Calculated properties

Crystal & Symmetry & Case & Functional & Work function [eV] \\
\hline
(110)-oriented Ti$_6$C$_5$ surface & C2/m, monoclinic & film thickness 13.1 Å & vdW-DF3-opt1 & 3.0 \\